Computed values

r²SCAN predicts that the (110) surface of Cu16Cd8Si7CSe24S8 (space group Cm) has an E_surf of 0.49 J/m2. r²SCAN gives the (310) facet of monoclinic Bi2O2(SO4) (space group C2/c) an E_surf of 0.50 J/m2. r2SCAN+rVV10 gives the orthorhombic SnSe3 (100) surface (space group Cmcm) (remark: perhaps lowered by a distortion) an E_surf of 0.20 J/m2. r2SCAN+rVV10 gives the (123) surface of TlBC4N4 (space group I41/a) an E_surf of 0.21 J/m2. r²SCAN gives the monoclinic CaMg11Al (13-1) surface (space group C2/m) an E_surf of 0.79 J/m2. r²SCAN gives the orthorhombic La6PtAg5 (010) surface (space group Cmmm) an E_surf of 0.77 J/m2. r²SCAN predicts that the tetragonal ordered AgIn0.5Al0.5Se2 (110) surface (space group I-4) (remark: perhaps lowered by a distortion) has an E_surf of 0.60 J/m2. r²SCAN predicts that the orthorhombic Ag2SnSe2S (100) surface (space group Cmc2_1) has an E_surf of 0.14 J/m2. r2SCAN+U+rVV10 gives the triclinic CrZr2O6 (110) surface (space group P-1) an E_surf of 1.23 J/m2. r2SCAN+rVV10 gives the cubic ZrOS (110) surface an E_surf of 1.16 J/m2. r²SCAN predicts that the orthorhombic SrTi2O5 (021) surface (space group Cmcm) has an E_surf of 0.79 J/m2. r²SCAN gives the monoclinic V32N3 (10-1) surface (space group P2/m) an E_surf of 2.83 J/m2. r²SCAN gives the orthorhombic CsLuCdTe3 (010) surface (space group Cmcm) an E_surf of 0.19 J/m2. r²SCAN predicts that the hexagonal La3Pd2Cu3 (10-10) surface (space group P-62m) has an E_surf of 0.95 J/m2. r²SCAN gives the orthorhombic Ca3Ag2Ga9 (100) surface (space group Pmmn) an E_surf of 0.91 J/m2. r²SCAN predicts that the (111) surface of CaTa2O6 (space group Pm-3) has an E_surf of 1.29 J/m2. r²SCAN gives the trigonal CaSiTeO6 (11-22) surface (space group P312) an E_surf of 1.19 J/m2. r2SCAN+rVV10 gives the monoclinic Ca2Pt2Sn (110) surface (space group C2/c) an E_surf of 1.18 J/m2. r²SCAN predicts that the monoclinic Y8Rh5C12 (010) surface (space group C2/m) has an E_surf of 1.77 J/m2. r²SCAN gives the rhombohedral CoNi (02-21) surface (space group R-3m) an E_surf of 2.51 J/m2. GGA-PBEsol gives the hexagonal Zr4GaN2 (10-10) surface (space group P6_3/mmc) an E_surf of 1.82 J/m2. r²SCAN predicts that the tetragonal MnPd7Ge2 (103) surface (space group I4/mmm) has an E_surf of 1.36 J/m2. GGA-PBEsol predicts that the tetragonal BaRh2Sn2 (103) surface (space group I4/mmm) has an E_surf of 0.90 J/m2. GGA-PBEsol gives the cubic BaSrMgWO6 (111) surface (space group F-43m) an E_surf of 1.23 J/m2.